SiO2-covered Si(001) (model #2), Si atom (bonded to 1 O at 1.68 Å and 3 Si at 2.36 to 2.39 Å; 1.7 Å from the defect's centre; 2.5 Å into the Si from the interface) at a regular Si-Si bond with added 2 H (charge 0; 1.3 Å into the Si from the interface) in a stack | HSE06 ΔSCF (remark: atoms' shifts narrowly missed their lab check; one small model of the interface; atoms move off their sites; the named bond stays whole, and another breaks; the frozen core made Si's shifts 12% too large in test molecules) | Si 2p CLS vs. the average BE inside defect-free Si 0.99 eV
diamond cubic silicon, Sn at a substitutional site adjacent to a Li interstitial, charge +1, atom: Si with 3 Si at 2.33 to 2.37 Å, 1 Li at 2.47 Å and 1 Sn at 2.58 Å, 2.5 Å from the defect | r2SCAN ΔSCF (remark: such values missed their lab check; one k-point can split like atoms by about 0.3 eV; the frozen core may make Si's shifts 10 to 20% too large) | Si 2p core-level shift (CLS) referenced to the ideal bulk crystal 0.34 eV | initial-state contribution to the Si 2p core-level shift relative to the perfect crystal 0.41 eV | final-state contribution to the Si 2p core-level shift relative to the perfect crystal -0.07 eV